DFT results

Q: What does PBEsol give for trigonal KInMo₂O₈ (P3̄m1)?
A: The static relative permittivity is 7.